Simulation summary

## cobalt monosilicide (space group Pnma, no. 62)
DFT (PBE) results
density of states at the Fermi level: 0.624 states/eV per atom

## fcc rhodium metal
DFT-LDA results
density of states at the Fermi level: 1.192 states/eV per atom
mean Fermi velocity: 6.508 10⁵ m/s